Computed values

4H-SiC, tellurium at the carbon position, 4H polytype, quasi-cubic (k) C site, charge +2, no free-carrier scattering, 1e20 defects/cm³, averaged over directions; r2SCAN + T-matrix and Boltzmann transport (remark: this method missed its lab check on dopants that give free carriers; the defect's scattering is probably a little low); κ_lat at 300 K with the defect modeled as a pure force-constant perturbation 267 W/(m·K)